When ZrRb<sub>2</sub>Br<sub>6</sub> in Fm-3m, #225 (in the Rb<sub>2</sub>ZrCl<sub>6</sub> lattice) is calculated with HSE06+BSE, the binding energy of the lowest direct exciton is 1.175 eV and the energy of the lowest bright exciton is 2.921 eV.